Calculated properties

When the (010) surface of Ag5Cu4 (Fmm2) (17.6 Å film) is calculated with r²SCAN+SOC, the work function is 4.28 eV. When Al11NaN12 (P1, triclinic) (two dopants in close proximity) is calculated with HISS, the calculated widest gap near the Fermi level is 2.509 eV, the calculated gap between filled and empty levels is 0.806 eV, the net spin moment of the cell is 4 μB and the largest spin moment on one atom is 0.656 μB. We ran rev-vdW-DF2 on a neutral Vac_Ir center in IrGe2 (Fm-3m, cubic) (24-atom supercell, Ge-rich conditions) and found that its formation energy is 1.15 eV. We ran DFT (r2SCAN) on a neutral V vacancy (14-fold site) in V5B2P (I4/mcm) (32-atom cell) and found that its mean outward shift of the defect site's first shell of neighbours is -0.020 Å and its largest shift of a host atom is 0.073 Å.